Computed values

| compound | space group | method | ΔHf [eV/atom] | measured |
|---|---|---|---|---|
| barium metasilicate (BaSiO3) | Pnma | DFT-PBE | -2.96 | BaSiO3 (P212121): formation enthalpy -1623.6 kJ/mol, or -3.3655 eV/atom (298 K) |
| Bi1 Cd1 I1 O2 | Amm2 | r2SCAN+rVV10 | -1.18 | - |